[HISS] BaYF₅ [P4/mmm], -0.75% (001) biaxial strain: theoretical E_gap = 9.7 eV
[HSE] BeO [I4/m], +1.5% biaxial strain in the (001) plane: theoretical E_gap = 8.1 eV; vs expt.: unstrained BeO (adamantine): band gap 10.5 eV (300 K)
[PBEsol+U] Mg2TiSe4 [Fd-3m], at 1.5 GPa: theoretical E_gap = 1.5 eV
[r²SCAN] Sc₃N₂S [Immm]: theoretical E_gap = 0.0 eV
[r²SCAN+D3(BJ)] HfSe2BrCl [P1]: theoretical E_gap = 1.7 eV
[WC] Sc3GeO [Pm-3m], on the lattice of Sc3SnO: theoretical E_gap = 0.0 eV
[PBEsol+DMFT] PtMnS₄ [P2/m] (remark: not the ground state): theoretical E_gap = 0.7 eV
[HSE] SrCO₃ [R3m], -2.25% (112̄0) biaxial strain: theoretical E_gap = 6.3 eV